## single Zn-for-Si substitution 2.5 Å under the mixed Ni–Si termination of NiSi(111), axes b < a < c
r2SCAN+rVV10 on rescaled rev-vdW-DF2 geometries results
remark: the same calculation in rev-vdW-DF2 missed its lab check on pure metals
substitution energy (Zn taken from solid Zn, Si returned to solid Si): 0.79 eV
segregation energy (from the like site 4.9 Å deep, negative if this site is favored): 0.14 eV

## Cu in place of one Si atom 0.5 Å below the Si-terminated tetragonal WSi2(112) surface
rev-vdW-DF2 results
remark: this method missed its lab check on pure metals
substitution energy (Cu taken from solid Cu, Si returned to solid Si): 0.27 eV
segregation energy (from the like site 4.4 Å deep, negative if this site is favored): -1.26 eV